In2CdGeP4 (I-4), (100)-oriented surface; r2SCAN+rVV10; surface energy per unit area 1.0 J/m²
MnBi26LaSe18S3 (R3); r2SCAN+rVV10 (remark: the magnetic order is undecided); magnetization M 0.1 Bohr magnetons per atom
CdHg2Na2S4 (Pbcn); r2SCAN+rVV10; magnetization M 0.0 Bohr magnetons per atom
InTe3 (Cmcm); r2SCAN+rVV10; E_form -0.2 eV per atom
VCdKO4 (Cmcm); r²SCAN; mass density 4.32 g/cm³; ΔE vs. competing phases 24 meV per atom; atomisation energy per atom 4.76 eV per atom
Li4MgO3 (R-3m); r²SCAN; calculated energy gap 6.0 eV
MoZr7N8 (Fm-3m); r²SCAN; magnetization M 0.0 Bohr magnetons per atom
N2H8ThW6S20Br8Cl6 (P-1); HSE06+D3; calculated energy gap 3.0 eV